With SevenNet-0+D3(BJ) (machine-learned potential), we obtain for neutral copper on the hafnium site in KCuHfS3 (#63) (36-atom cell, from the pure elements) a formation energy of 5.60 eV.
Calculations on Cr substituting for Si in CoNiSi (Pnma) (1 in 8) with PET-OMat-S (machine-learned potential) yield a substitution energy of 2.09 eV.
Calculations on the (0001) Fe2Al surface (#164) (5.1 Å film) with DFT-PBEsol yield a net magnetic moment of 1.54 μB per atom.
With hybrid DFT (HSE06), we obtain for the (11-20) KCrOsO6 surface (#149) (10.2 Å film) (remark: not the ground state) a largest spin moment on one atom of 2.095 μB.